Calculated properties

Crystal & Space group & Case & Theory & Remark & Magnetic moment per atom [Bohr magnetons per atom] \\
\hline
Fe & Fm-3m & (111) surface, 9.8 Å film & DFT (r2SCAN) & doubtful & 2.89 \\